Simulation summary

Formula & Space group & System & Functional & Remark & Result \\
\hline
rocksalt scandium monosulfide & - & point defect La_Sc, 1/16 substitution & DFT-HSE06 & - & D(E) averaged from about 0.4 eV below to about 0.4 eV above E_F 0.450 states/eV per atom \\
CaMg3Zn8 & Cm & - & DFT (LDA) & - & D(E) averaged from about 0.4 eV below to about 0.4 eV above E_F 0.305 states/eV per atom \\
Al8C3N4 & R-3m & point defect As_Al (next to 1 N), 1/24 substitution & TM & - & D(E) averaged from about 0.4 eV below to about 0.4 eV above E_F 0.129 states/eV per atom \\
Zr4NbC5 & I4/mmm & point defect W_Zr (site 2 of 2), 12.5% W-doped & DFT-HSE06 & - & D(E) averaged from about 0.4 eV below to about 0.4 eV above E_F 0.218 states/eV per atom \\
FrNbF6 & R-3 & - & DFT-PBEsol & - & lowest zone-center optical phonon frequency (negative if imaginary) 31.13 cm-1 \\
HfZrAg & P4/mmm & (110) face, 6.8 Å thick film & DFT-HSE06 & - & calculated E_g 0.0 eV \\
Ca5Mg & P4/mmm & (110) face, 8.4 Å thick film & DFT-r2SCAN & - & D(E) averaged from about 0.2 eV below to about 0.2 eV above E_F 1.056 states/eV per atom \\
CaAl2B2O7 & R32 & - & DFT-HSE06 & - & unit cell dimension a 4.803 angstrom; lattice parameter c 23.66 angstrom \\
CuIn2Se3Cl & Cm & (010) surface, 8.2 Å film & DFT-r2SCAN & - & CBM depth below vacuum 4.5 eV \\
Sc6Ag5Cu & Immm & neutral Ag-on-Sc antisite (next to 7 Ag, 1 Cu and 6 Sc), 24-atom cell, from the pure elements & DFT-HSE06 & doubtful: it includes the strain energy of another functional's geometry & formation energy E_f 0.7 eV \\
TiPtGe2 & Pmc21 & (010) surface, 12.9 Å film & DFT-r2SCAN & - & average distance from each atom to its closest neighbor 2.529 angstrom; extent of the slab's atomic coordinates along the surface normal 11.15 angstrom; shortest interatomic distance 2.446 angstrom \\
LaFeO3 & Imma & neutral Fe vacancy, 40-atom cell & DFT-HSE06 & doubtful: the run may have ended in a false, metastable or unconverged electronic or spin state & net spin magnetisation per cell 28 Bohr magnetons; maximum site-projected spin moment 4.068 Bohr magnetons \\